Crystal & Space group & Case & Method & Remark & Result & lab value \\
\hline
chromium iridium molybdenum oxide Cr$_3$Ir$_4$MoO$_{20}$ & P1 & (100) surface plane & DFT (r2SCAN) & - & γ$_{surf}$ 0.9 J/m2 & - \\
Y$_2$O$_3$ (yttrium sesquioxide) & P6$_1$22 & - & DFT (r2SCAN) & - & heat of formation -3.5 eV atom⁻¹ & Y2O3 (Ia-3): formation enthalpy -1906.7 kJ/mol \\
manganese aluminum tin germanide Mn$_4$AlSnGe & P6/mmm & - & DFT (r2SCAN) & - & V/N 15 Å^3/atom & - \\
pyrochlore manganese pyroantimonate & - & - & r²SCAN+U & - & net magnetic moment per magnetic atom with unconstrained spin directions 0.00 μB & - \\
MnFe2CoB4 & Pm & - & DFT (r2SCAN) & - & heat of formation -0.3 eV atom⁻¹ & - \\
intermetallic W$_3$Sn$_2$ & Pmmn & - & DFT (r2SCAN) & - & V/N 21 Å^3/atom & - \\
aluminum tungsten oxide Al$_2$WO$_5$ & C2/m & - & DFT (r2SCAN) & - & V/N 11 Å^3/atom & - \\
neodymium aluminum oxide Nd$_4$Al$_2$O$_9$ & P2$_1$/c & - & DFT (r2SCAN) & - & heat of formation -3.6 eV atom⁻¹ & - \\
yttrium indium oxide YIn$_3$O$_3$ & P4/nmm & - & DFT (r2SCAN) & - & mass per unit volume 6.67 g/cm³; formation energy ΔE$_{cp}$ relative to the most competing phases 256 meV/atom; E$_{coh}$ per atom 4.62 eV atom⁻¹; Fermi-level density of states 0.18 per eV per atom & - \\
ZnGeO2 & Pca21 & - & DFT (r2SCAN) & - & heat of formation -1.5 eV atom⁻¹ & - \\
MnRhO$_2$(SeO$_3$) & P2$_1$2$_1$2$_1$ & - & r²SCAN+U+rVV10 & the magnetic order is undecided & net magnetization 0.5 μB/atom & - \\
Tb$_6$CrSbTe & P-6 & (12-30) surface plane & DFT (r2SCAN) & - & γ$_{surf}$ 0.9 J/m2 & - \\
neodymium iron iridium oxide Nd$_2$FeIrO$_6$ & P2$_1$/c & - & DFT (r2SCAN) & - & V/N 12 Å^3/atom & - \\
palladium chromium selenide PdCr$_2$Se$_4$ & P-1 & - & r²SCAN+rVV10 & - & heat of formation -0.7 eV atom⁻¹ & - \\
barium iridium oxide Ba$_3$IrO$_5$ & Immm & - & DFT (r2SCAN) & - & maximum local magnetic moment 0.31 μB; magnetisation μ$_{0M}$ 0.00 T; E(lowest non-FM order) − E(FM) -26 meV per magnetic atom & - \\
Nb6Mn6ZnGaSi4 & P-62m & (0001) surface & DFT (r2SCAN) & - & γ$_{surf}$ 2.3 J/m2 & - \\